Within LAK on r2SCAN geometries, a Ga atom (with a share of the trapped electrons; neighbours O at 1.85, 1.96 and 2.06 Å; nearest metal Zn at 2.41 Å; 1.71 Å from the defect) at an O vacancy (charge 0; the missing O was bonded to 2 Ga and 1 Zn; nearest metals Ga at 1.7 Å, Ga at 1.8 Å, Zn at 1.9 Å, Zn at 2.9 Å and Zn at 3.6 Å) in InGaZnO4 (amorphous, low density, 5.24 g/cm³) (remark: such values missed their lab check; a learned potential made the glass) is found to have a gallium-71 quadrupolar coupling C_Q of -34.2 MHz and an asymmetry η_Q of the quadrupole coupling tensor of 0.56.